Computed values

[LAK on r2SCAN geometries] amorphous In-Ga-Zn oxide (In:Ga:Zn = 1:3:2), O atom (bonded to 1 In, 1 Ga and 2 Zn at 1.90 to 2.16 Å), defect-free, quenched sample 5 (remark: such values missed their lab check; a learned potential made the glass): ¹⁷O quadrupole coupling C_Q (eQV_zz/h) = 2.88 MHz
[LAK on r2SCAN geometries] low-density amorphous structure of InGaZnO4 at 5.24 grams per cubic centimetre, O atom (bonded to 3 In; 3.57 Å from the defect) at an O vacancy holding one H (charge -1; as H on metal; the missing O was bonded to 2 In and 2 Zn; nearest metals In at 1.5 Å, In at 2.1 Å, Zn at 2.5 Å, Zn at 2.6 Å and Ga at 3.9 Å) (remark: such values missed their lab check; a learned potential made the glass; metals trap two of the electrons, and in HSE06 such forms are almost never as stable as charge +1): ¹⁷O quadrupole coupling C_Q (eQV_zz/h) = 4.35 MHz
[r2SCAN meta-GGA] In-Zn-O in the amorphous phase (In:Zn at. ratio 1:1), O atom (bonded to 1 In and 3 Zn; 2.87 Å from the defect) at an O vacancy (charge 0; the missing O was bonded to 1 In and 3 Zn; nearest metals In at 1.7 Å, Zn at 1.7 Å, Zn at 1.7 Å, Zn at 2.6 Å and Zn at 3.3 Å) (remark: such values missed their lab check; a learned potential made the glass): ¹⁷O quadrupole coupling C_Q (eQV_zz/h) = 2.46 MHz, EFG tensor asymmetry = 0.51
[LAK on r2SCAN geometries] amorphous In-Ga-Zn oxide (In:Ga:Zn = 1:1:2), O atom (neighbours Ga at 1.80 Å (which has 4 O), Zn at 1.87 Å (4 O), Zn at 1.96 Å (3 O); 2.47 Å from the defect) at an O vacancy holding one H (charge +1; as H on metal; the missing O was bonded to 1 In, 1 Ga and 2 Zn; nearest metals In at 2.0 Å, Zn at 2.3 Å, Zn at 2.4 Å, Ga at 2.7 Å and Zn at 3.5 Å) (remark: such values missed their lab check; a learned potential made the glass; includes a lasting rearrangement of the glass): ¹⁷O quadrupole coupling C_Q (eQV_zz/h) = 4.64 MHz, EFG tensor asymmetry = 0.44
[r2SCAN meta-GGA] amorphous oxide with a metal composition of In:Ga:Zn = 5:1:3, O atom (bonded to 3 In and 1 Zn at 2.01 to 2.25 Å), pristine, quenched model 1 (remark: such values missed their lab check; a learned potential made the glass; the sign means little, as η is near 1): ¹⁷O quadrupole coupling C_Q (eQV_zz/h) = 1.84 MHz, EFG tensor asymmetry = 0.90
[HSE06 on r2SCAN geometries] amorphous oxide with a metal composition of In:Ga:Zn = 3:1:2, O atom (bonded to 1 In and 3 Zn; to 2 In and 2 Zn without the defect; 3.75 Å from the defect) at interstitial H (charge +1; as a hydroxyl; nearest metals Zn at 2.2 Å, Ga at 2.5 Å, Ga at 2.8 Å, Zn at 2.8 Å and In at 3.0 Å) (remark: such values missed their lab check; a learned potential made the glass): ¹⁷O quadrupole coupling C_Q (eQV_zz/h) = 1.99 MHz
[HSE06 on r2SCAN geometries] amorphous In-Ga-Zn oxide (In:Ga:Zn = 2:1:1), O atom (bonded to 2 In and 1 Ga; 3.81 Å from the defect) at an O vacancy (charge 0; the missing O was bonded to 2 In and 1 Ga; nearest metals In at 1.6 Å, In at 1.8 Å, In at 2.7 Å, Ga at 2.8 Å and Ga at 3.4 Å) (remark: such values missed their lab check; a learned potential made the glass): ¹⁷O quadrupole coupling C_Q (eQV_zz/h) = 4.84 MHz
[LAK on r2SCAN geometries] amorphous oxide with a metal composition of In:Ga:Zn = 1:2:1, O atom (bonded to 2 Ga and 1 Zn at 1.84 to 2.05 Å), pristine, quenched model 4 (remark: such values missed their lab check; a learned potential made the glass): ¹⁷O quadrupole coupling C_Q (eQV_zz/h) = 4.66 MHz